First-principles data

| Formula | System | Theory | Remark | Result |
|---|---|---|---|---|
| OH-terminated SiO$_2$(101) (α-cristobalite, single silanols, 4.9 OH nm⁻²) | etch step (*O)3ZrF + HF(g) → (*O)2ZrF2···*OH (HF adding across the Zr-O back bond; Zr in place of the reacting Si atom), simulation box with 1.63 nm² in-plane area | rev-vdW-DF2//r²SCAN+rVV10 | r2SCAN+rVV10 missed its lab check on barriers; a lower path may exist | transition-state energy minus the sum of the isolated reactant energies -0.43 eV; reverse barrier height 0.36 eV |
| Ru(0001) with a (2×2) overlayer of 0.25 ML O in hcp hollow sites | reaction RuO4 → RuO3* + O*, 1.01 nm² of surface per supercell | rev-vdW-DF2//r²SCAN+rVV10 | r2SCAN+rVV10 missed its lab check on barriers; its electronic state is in doubt | transition-state level, with the zero of energy at the separated reactants -2.81 eV |